Crystal & Symmetry & Case & Theory & vF (Fermi-surface average) [×10⁵ m/s] \\
\hline
Sc3P & Pnma & r2SCAN structure, axes c < a < b & HSE06 & 2.21 \\
intermetallic SrHg2Sn2 & C2/m, no. 12 & r2SCAN-relaxed structure, b < c < a & PBEsol & 6.52 \\
NiAs-type platinum monobismuthide & - & relaxed using the r2SCAN functional & HSE06 & 11.8 \\
YNi2Si2 & I4/mmm & r2SCAN structure & HSE06 & 7.13 \\